Calculated properties

According to r2SCAN on r2SCAN+rVV10 geometries, the reaction B-O + HCl → B-Cl + H-O of one molecule with one B-O bond in borosilicate glass with four B to 15 Si (modelled as Si30B8O72) (at one 1.36 Å bond picked as typical, with the attacked B bonded to 3 O, and the leaving O to 1 B and 1 Si at an angle of 149° to the bond) (remark: barely checked against measurements; the glass is a bond-switching model; probably about 0.2 eV too low, to judge by coupled cluster on molecules; the attacked bond doesn't fully break) has a transition state energy E$_{TS}$ (referenced to the free gas and pristine glass) of 1.10 eV and an E$_a$ (from the molecule's lowest state next to the bond) of 1.12 eV. At the r2SCAN+rVV10 level, the reaction La-O + H2 → La-H + H-O of one molecule with one La-O bond in amorphous La2Si2O7 (at one 2.64 Å bond picked as typical, with the attacked La bonded to 8 O, and the leaving O to 1 Si and 3 La at angles of 94°, 98° and 113° to the bond) (remark: barely checked against measurements; a learned potential made the glass; other bonds change too; probably about 0.2 eV too low, to judge by coupled cluster on molecules; the search is unsure in glasses with a metal; the attacked bond doesn't fully break) shows a transition state energy E$_{TS}$ (referenced to the free gas and pristine glass) of 2.06 eV and an E$_a$ (from the molecule's lowest state next to the bond) of 2.02 eV. According to rev-vdW-DF2 on r2SCAN+rVV10 geometries, the reaction Si-O + H2 → Si-H + H-O of one molecule with one Si-O bond in amorphous ZrSiO$_4$ network (reaction at Si in 4-fold O coordination, cleaving a representative 1.67 Å bond to O that is linked to 1 Si and 2 Zr at 126° and 129° to the cleaved bond) (remark: barely checked against measurements; a learned potential made the glass; probably about 0.2 eV too low, to judge by coupled cluster on molecules; the search is unsure in glasses with a metal) has a transition state energy E$_{TS}$ (referenced to the free gas and pristine glass) of 2.36 eV. According to r2SCAN+rVV10, the reaction Hf-O + CH3OH → Hf-OCH3 + H-O of one molecule with one Hf-O bond in amorphous HfSiO$_4$ network (lowest identified by screening such bonds) (remark: barely checked against measurements; a learned potential made the glass; probably about 0.2 eV too low, to judge by coupled cluster on molecules; the search is unsure in glasses with a metal) has a transition state energy E$_{TS}$ (referenced to the free gas and pristine glass) of -0.70 eV. According to r2SCAN+rVV10, the reaction O-Co(C5H5)* + N2H4 → O-Co(NHNH2)* + CpH (co-reactant's ligand exchange; following O-H* + CoCp2 → O-Co(C5H5)* + CpH; the grafted Co is bonded to one O and one OH of the surface) on α-cristobalite SiO2(101) with 4.9 single silanols per nm² (1.63 nm² cell) (remark: this method missed its lab check on barriers; a lower path may exist; a spin crossing wasn't calculated; its electronic state is in doubt; the reference surface isn't in its lowest form) has a transition-state energy relative to the separated reactants of -0.12 eV. According to r2SCAN on r2SCAN+rVV10 geometries, the reaction Mg-O + NH3 → Mg-NH2 + H-O of one molecule with one Mg-O bond in amorphous MgSiO$_3$ network (single 1.97 Å bond chosen for low E$_{TS}$, 4 O around the attacked Mg, 1 Si and 2 Mg around the leaving O, whose other bonds make 91° and 141° with this one) (remark: barely checked against measurements; a learned potential made the glass; other bonds change too; probably about 0.2 eV too low, to judge by coupled cluster on molecules; the search is unsure in glasses with a metal; the attacked bond doesn't fully break) has a transition state energy E$_{TS}$ (referenced to the free gas and pristine glass) of 0.79 eV and an E$_a$ (from the molecule's lowest state next to the bond) of 1.49 eV. At the RPBE//r2SCAN+rVV10 level, the etch step (*Si)(*SiH)2SiBr + Br(g) → (*SiH)2SiBr2 + *Si• (Br• breaking the Si-Si back bond) on Si(110) with every top Si atom bearing a single H (1.25 nm² slab cell) (remark: r2SCAN+rVV10 missed its lab check on barriers; a barrierless path may exist; a lower path may exist; semilocal DFT tends to lower or remove radicals' barriers; the etchant has already bound at the start; the saddle may be that of another motion; without the halogen atom's spin-orbit coupling) shows a transition-state energy relative to the separated reactants of 0.03 eV. According to PBE0-D3(BJ) on r2SCAN+rVV10 geometries, the reaction Al-N + H2S → Al-SH + H-N of one molecule with one Al-N bond in amorphous AlN network (at one 1.81 Å bond picked for a low transition state and for a low product, with the attacked Al bonded to 4 N, and the leaving N to 4 Al at angles of 86°, 109° and 126° to the bond) (remark: barely checked against measurements; a learned potential made the glass; other bonds change too; probably about 0.2 eV too low, to judge by coupled cluster on molecules; the search is unsure in glasses with a metal; the attacked bond doesn't fully break) has a transition state energy E$_{TS}$ (referenced to the free gas and pristine glass) of 1.39 eV and an E$_a$ (from the molecule's lowest state next to the bond) of 0.61 eV. At the PBE0-D3(BJ) on r2SCAN+rVV10 geometries level, the reaction Al-N + H2 → Al-H + H-N of one molecule with one Al-N bond in amorphous Al$_3$O$_3$N network (at one 1.93 Å Al–N bond picked for a low product, with the attacked Al bonded to 2 O and 2 N, and the leaving N to 4 Al at 100°, 107° and 107° to the bond) (remark: barely checked against measurements; a learned potential made the glass; other bonds change too; probably about 0.2 eV too low, to judge by coupled cluster on molecules; the search is unsure in glasses with a metal) shows a transition state energy E$_{TS}$ (referenced to the free gas and pristine glass) of 2.33 eV and an E$_a$ (from the molecule's lowest state next to the bond) of 1.16 eV. According to r2SCAN on r2SCAN+rVV10 geometries, the reaction P-O + HBr → P-Br + H-O of one molecule with one P-O bond in phosphosilicate glass (P/Si molar ratio 0.125, simulated as Si$_{32}$P$_4$O$_{74}$) (for cleavage of one typical 1.54 Å bond between the P under attack (bound to 4 O) and the departing O (bound to 1 P and 1 Si, bond angle 157°)) (remark: barely checked against measurements; the glass is a bond-switching model; probably about 0.2 eV too low, to judge by coupled cluster on molecules) has a transition state energy E$_{TS}$ (referenced to the free gas and pristine glass) of 2.41 eV and an E$_a$ (from the molecule's lowest state next to the bond) of 2.51 eV. According to r2SCAN+rVV10, the reaction Si-C + CH3OH → Si-OCH3 + H-C of one molecule with one Si-C bond in a-SiOC (9 at.% C, H-free, Si$_{42}$C$_{10}$O$_{64}$ supercell) (lowest identified by screening such bonds) (remark: barely checked against measurements; the glass is a bond-switching model; probably about 0.2 eV too low, to judge by coupled cluster on molecules) has a transition state energy E$_{TS}$ (referenced to the free gas and pristine glass) of 0.18 eV. At the PBE0-D3(BJ) on r2SCAN+rVV10 geometries level, the reaction La-O + H2 → La-H + H-O of one molecule with one La-O bond in amorphous La$_2$O$_3$ network (scission of a representative 2.41 Å bond, with 7 O around the attacked lanthanum and 3 La around the leaving oxygen, whose other bonds lie 104° and 122° from it) (remark: barely checked against measurements; a learned potential made the glass; other bonds change too; probably about 0.2 eV too low, to judge by coupled cluster on molecules; the search is unsure in glasses with a metal; the attacked bond doesn't fully break; includes a lasting rearrangement of the glass; the product is barely a minimum) shows a transition state energy E$_{TS}$ (referenced to the free gas and pristine glass) of 0.84 eV. At the r2SCAN+rVV10 level, the reaction S-S + NH3 → S-NH2 + H-S of one molecule with one S-S bond in amorphous GeS$_2$ network (representative site, S–S bond 2.06 Å, attacked S bound to 1 S and 1 Ge, leaving S bound to 1 S and 1 Ge at 94° to the bond) (remark: barely checked against measurements; a learned potential made the glass; probably about 0.2 eV too low, to judge by coupled cluster on molecules; the highest of 2 saddles; includes a lasting rearrangement of the glass) shows a transition state energy E$_{TS}$ (referenced to the free gas and pristine glass) of 1.81 eV. At the r2SCAN+rVV10 level, the reaction Ge-O + HBr → Ge-Br + H-O of one molecule with one Ge-O bond in amorphous GeO$_2$ network (one site chosen for a low-lying TS, d(Ge–O) = 1.74 Å, ∠Ge–O–Ge = 131°, 4 O on the attacked Ge, 2 Ge on the leaving O) (remark: barely checked against measurements; a learned potential made the glass; probably about 0.2 eV too low, to judge by coupled cluster on molecules; the attacked bond doesn't fully break; a higher saddle may lie on the way) shows a transition state energy E$_{TS}$ (referenced to the free gas and pristine glass) of -0.11 eV and an E$_a$ (from the molecule's lowest state next to the bond) of 0.15 eV. According to r2SCAN+rVV10, the reaction Si-CH3 + CH3OH → Si-OCH3 + CH4 of one molecule with one Si-CH3 bond in organosilicate glass (SiCOH) with CH3/Si = 1 (Si$_{22}$C$_{22}$O$_{33}$H$_{66}$ model) (attack on Si bonded to 2 O and 2 C, cleaving one 1.85 Å bond to C that carries 3 H and 1 Si, at 111°, 111° and 112° to that bond, site chosen for low TS energy) (remark: barely checked against measurements; the glass is a bond-switching model; probably about 0.2 eV too low, to judge by coupled cluster on molecules) has a transition state energy E$_{TS}$ (referenced to the free gas and pristine glass) of 1.43 eV and an E$_a$ (from the molecule's lowest state next to the bond) of 1.82 eV. According to rev-vdW-DF2 on r2SCAN+rVV10 geometries, the reaction Si-O + H2S → Si-SH + H-O of one molecule with one Si-O bond in bridged organosilica glass (SiCOH) with 25% CH$_2$ and 75% O bridges (simulated as Si$_{32}$C$_{16}$O$_{48}$H$_{32}$) (a single 1.63 Å bond, picked for its low TS energy, between the attacked Si (bound to 3 O, 1 C) and the leaving O (bound to 2 Si, bond angle 138°)) (remark: barely checked against measurements; the glass is a bond-switching model; probably about 0.2 eV too low, to judge by coupled cluster on molecules) has a transition state energy E$_{TS}$ (referenced to the free gas and pristine glass) of 1.44 eV and an E$_a$ (from the molecule's lowest state next to the bond) of 1.89 eV.